Calculated properties

Calculations on In₄GaSb₄As (I4̄m2, #119) with MACE-MPA-0 (machine-learned potential) yield a single-crystal elastic constant C44 of 27.67 GPa, a ν (Hill average) of 0.310, an empirically estimated Vickers hardness of 2.934 GPa, a polycrystalline P-wave velocity of 3.611 km s⁻¹, a transverse wave speed c_T in a polycrystalline solid of 1.895 km s⁻¹ and a θ_D^el of 195.8 K.